Calculated properties

formula	space group	case	method	remark	result
SiC	-	As migration by the interstitial mechanism, 4H, charge +1, unpaired electrons: 2	RPA+ on HSE06's orbitals	If the spin changes on the way, to 0 unpaired electrons, the barrier in HSE06 could be as low as 3.06 eV; The program warned of lost_moment; this method missed its lab check	ΔE_m for migration in the (0 0 1) plane 2.97 eV
β-Si3N4	-	As_i diffusion, q=+1	RPA+ on HSE06's orbitals	In this method r2SCAN's two structures are level within 0.03 eV, so they probably aren't its own minimum and saddle, and its own barrier may be higher; this method missed its lab check	diffusion barrier along [0 0 1] 0.01 eV
YF3	-	Zn migration by the interstitial mechanism, orthorhombic, charge +2	HSE	this method missed its lab check	diffusion barrier along [0 1 0] 1.43 eV
rhombohedral HfBa4O6	R-3c, rhombohedral	vacancy-mediated O self-diffusion, ion charge: -2, path: the easiest	HSE06 on a learned potential's paths	-	migration barrier 0.28 eV